{"compound": "amorphous SiO2 with 4.1 OH per nm²", "system": "reaction [C4H11O2Si]* + Ru(tmm)(CO)3 → [C4H11O2Si]Ru(tmm)(CO)2* + CO (Ru(tmm)(CO)3 = tricarbonyl(trimethylenemethane)ruthenium) at a full inhibitor layer of butyltrihydroxysilane (bound by Si(nBu)(OH)3 + H* → SiC4H11O2* + H2O; 2.8 per nm²), 1.45 nm² cell, gas at 10 Pa", "method": "transition-state theory on optB88-vdW//r²SCAN+rVV10", "remark": "not checked against measurements; an unconfirmed saddle; one patch of a glass that a learned potential made; the slab has a lower form; with estimated vibrations", "Arrhenius activation energy of the surface reaction starting from the adsorbed state at 250 °C [eV]": 1.54, "log10(k/s⁻¹) from the adsorbed state at 250 °C": -2.9, "log10 of the reverse rate constant in s⁻¹ at 250 °C": 9.6, "log10 of the reaction probability per surface collision at 250 °C": -12.8}
{"compound": "bare Cu(111) surface", "system": "reaction BuNH2 → C4H10N* + H* (by C-H scission; BuNH2 = butylamine), 0.88 nm² supercell, gas pressure 10 Pa", "method": "transition-state theory on r²SCAN+rVV10", "remark": "this method missed its lab check on sticking probabilities", "Arrhenius activation energy of the surface reaction starting from the adsorbed state at 250 °C [eV]": 1.14, "log10 of the pre-exponential factor for the reaction from the adsorbed state in s⁻¹ at 250 °C": 13.5, "log10(k/s⁻¹) from the adsorbed state at 250 °C": 2.5, "log10 of the reaction probability per surface collision at 250 °C": -4.1}
{"compound": "bare Ru(0001) surface", "system": "reaction Hf(OtBu)4 → C16H35HfO4* + H* (by C-H scission; Hf(OtBu)4 = tetrakis(tert-butoxo)hafnium) at a full inhibitor layer of bis(dimethylamino)dimethylsilane (bound by SiMe2(NMe2)2 → SiC6H17N2* + ½ H2; 1.9 per nm²), less one molecule per cell,, 1.57 nm² supercell, gas pressure 10 Pa", "method": "transition-state theory on rev-vdW-DF2//r²SCAN+rVV10", "remark": "not checked against measurements; with estimated vibrations", "Arrhenius activation energy of the surface reaction starting from the adsorbed state at 250 °C [eV]": 0.56, "log10(k/s⁻¹) from the adsorbed state at 250 °C": 6.0, "log10 of the reverse rate constant in s⁻¹ at 250 °C": 6.3, "log10 of the reaction probability per surface collision at 250 °C": -4.4}
{"compound": "non-crystalline HfO2 with 6.7 surface OH groups per square nanometer", "system": "reaction [C6H5S]* + Hf(NMe2)4 → NMe2* + [C6H5S]Hf(NMe2)3 (Hf(NMe2)4 = tetrakis(dimethylamido)hafnium) at a full inhibitor layer of benzenethiol (bound by PhSH + OH* → C6H5S* + H2O; 4.2 per nm²), less one molecule per cell,, 1.19 nm² supercell, gas pressure 10 Pa", "method": "transition-state theory on optB88-vdW//r²SCAN+rVV10", "remark": "not checked against measurements; from a constrained structure, not a true saddle; one patch of a glass that a learned potential made; the true top may be higher; with estimated vibrations", "Arrhenius activation energy of the surface reaction starting from the adsorbed state at 250 °C [eV]": 0.23, "log10(k/s⁻¹) from the adsorbed state at 250 °C": 6.9, "log10 of the reverse rate constant in s⁻¹ at 250 °C": 11.7, "log10 of the reaction probability per surface collision at 250 °C": -2.2}
{"compound": "non-crystalline Al2O3 with 7.2 surface OH groups per square nanometer", "system": "reaction O-H* + WF6 → O-WF5* + HF, 1.11 nm² supercell, gas pressure 10 Pa", "method": "transition-state theory on rev-vdW-DF2//r²SCAN+rVV10", "remark": "this method missed its lab check on sticking probabilities; a higher saddle may lie on the way; includes a surface proton's move; one patch of a glass that a learned potential made; other bonds change too; the slab has a lower form", "Arrhenius activation energy of the surface reaction starting from the adsorbed state at 250 °C [eV]": 0.91, "log10(k/s⁻¹) from the adsorbed state at 250 °C": 5.2}
{"compound": "bare W(110) surface", "system": "reaction HfCp(OMe)3 → C8H13HfO3* + H* (by C-H scission; HfCp(OMe)3 = (cyclopentadienyl)trimethoxohafnium) at a full inhibitor layer of (dimethylamino)trimethylsilane (bound by SiMe3(NMe2) → SiC5H14N* + ½ H2; 2.0 per nm²), 1.48 nm² supercell, gas pressure 10 Pa", "method": "transition-state theory on optB88-vdW//r²SCAN+rVV10", "remark": "not checked against measurements; the inhibitors move aside, over an unknown barrier; with estimated vibrations", "Arrhenius activation energy of the surface reaction starting from the adsorbed state at 250 °C [eV]": 0.83, "log10(k/s⁻¹) from the adsorbed state at 250 °C": -1.0, "log10 of the reverse rate constant in s⁻¹ at 250 °C": 1.7, "log10 of the reaction probability per surface collision at 250 °C": -11.6}
{"compound": "amorphous WO3 with 4.1 OH per nm² (a model of tungsten's native oxide)", "system": "reaction [C4H12NSi]H* + Ru(EtCp)2 → [C4H12NSi]Ru(EtCp)* + EtCpH (Ru(EtCp)2 = bis(ethylcyclopentadienyl)ruthenium) at a full inhibitor layer of bis(dimethylamino)dimethylsilane (bound by SiMe2(NMe2)2 + 2 H* → SiC4H13N* + C2H7N; 2.0 per nm²), 1.46 nm² cell, gas at 10 Pa", "method": "transition-state theory on r²SCAN+rVV10", "remark": "not checked against measurements; a structure isn't fully relaxed; from a constrained structure, not a true saddle; one patch of a glass that a learned potential made; with estimated vibrations", "Arrhenius activation energy of the surface reaction starting from the adsorbed state at 250 °C [eV]": 4.81, "log10 of the pre-exponential factor for the reaction from the adsorbed state in s⁻¹ at 250 °C": 13.2, "log10(k/s⁻¹) from the adsorbed state at 250 °C": -33.2, "log10 of the reaction probability per surface collision at 250 °C": -44.7}
{"compound": "amorphous Si3N4 with surface densities of 4.3 NH2 and 4.3 NH per nm²", "system": "reaction [C4H11O3Si]* + Mo(CO)6 → [C4H11O3Si]Mo(CO)5* + CO at a full inhibitor layer of butyltrihydroxysilane (bound by Si(nBu)(OH)3 + NH2* → SiC4H11O3* + NH3; 3.4 per nm²), 1.16 nm² supercell, gas pressure 10 Pa", "method": "transition-state theory on optB88-vdW//r²SCAN+rVV10", "remark": "not checked against measurements; from a constrained structure, not a true saddle; its edge-sharing tetrahedra may be unusually reactive; one patch of a glass that a learned potential made; the slab has a lower form; with estimated vibrations", "Arrhenius activation energy of the surface reaction starting from the adsorbed state at 250 °C [eV]": 1.71, "log10(k/s⁻¹) from the adsorbed state at 250 °C": -4.3, "log10 of the reaction probability per surface collision at 250 °C": -15.1}
{"compound": "clean TiN(100) surface", "system": "reaction Ru(C6H6)(chd) → Ru(chd)* + C6H6* (Ru(C6H6)(chd) = (benzene)(1,3-cyclohexadiene)ruthenium) at a full inhibitor layer of bis(dimethylamino)dimethylsilane (bound by SiMe2(NMe2)2 → SiC4H12N* + C2H6N*; 1.1 per nm²), 1.78 nm² supercell, gas pressure 10 Pa", "method": "transition-state theory on r²SCAN+rVV10", "remark": "not checked against measurements; an unconfirmed saddle; its electronic state is in doubt; with estimated vibrations", "Arrhenius activation energy of the surface reaction starting from the adsorbed state at 250 °C [eV]": 1.70, "log10 of the pre-exponential factor for the reaction from the adsorbed state in s⁻¹ at 250 °C": 13.0, "log10(k/s⁻¹) from the adsorbed state at 250 °C": -3.3, "log10 of the reverse rate constant in s⁻¹ at 250 °C": -1.2, "log10 of the forward rate per site in s⁻¹ at 250 °C, ignoring the reverse reaction": -11.0}
{"compound": "Cu2O(100) slab with 5.6 bridge-bonded OH per nm² (native Cu oxide model)", "system": "reaction Ru(PhEt)(Et-chd) → Ru(PhEt)* + Et-chd (Ru(PhEt)(Et-chd) = (1-ethyl-1,4-cyclohexadiene)(ethylbenzene)ruthenium), 1.43 nm² supercell, gas pressure 10 Pa", "method": "transition-state theory on r²SCAN+rVV10", "remark": "this method missed its lab check on sticking probabilities; a higher saddle may lie on the way; a lower path may exist; crowded by its periodic images; with estimated vibrations", "Arrhenius activation energy of the surface reaction starting from the adsorbed state at 250 °C [eV]": 2.42, "log10 of the pre-exponential factor for the reaction from the adsorbed state in s⁻¹ at 250 °C": 12.2, "log10(k/s⁻¹) from the adsorbed state at 250 °C": -11.2}